ZnCaAsH (R-3m)
functional: r2SCAN meta-GGA
volume: 17.8 Å³/atom

CuRuW (I4mm)
functional: r2SCAN+rVV10
volume: 13.6 Å³/atom

Sc2Pd2Pb (P4/mbm), -3% biaxial strain in the (110) plane
functional: DFT (PBEsol)
volume: 18.4 Å³/atom

Cu4Ni3Fe (I4/mmm), at 15 GPa
functional: DFT (PBEsol)
volume: 10.3 Å³/atom

AsCl3 (R-3), at 6 GPa
functional: r2SCAN+D3(BJ)
volume: 21.9 Å³/atom

AlV2 (Cmcm)
functional: PET-MAD-S 1.6 (machine-learned potential)
volume: 13.8 Å³/atom

Al3GaSbAs3 (P3m1)
functional: r2SCAN meta-GGA
volume: 24.4 Å³/atom

V2Cu2Se3S3 (Pm), +1.5% strain applied along the [001] axis
functional: r2SCAN+D3(BJ)
volume: 17.8 Å³/atom

C2H6Te2 (P2_12_12_1)
functional: r2SCAN+D3(BJ)
volume: 14.3 Å³/atom

Fe6W2SiGe3 (I4mm), (001)-plane biaxial strain: +2.4%
functional: PET-OMAD-S (machine-learned potential)
volume: 11.9 Å³/atom

PdNa2Br6 (R-3)
functional: PET-MAD-S 1.6+D3(BJ) (machine-learned potential)
volume: 26.8 Å³/atom

CdZnCaTeO6 (R3)
functional: MACE-MPA-0 (machine-learned potential)
volume: 12.9 Å³/atom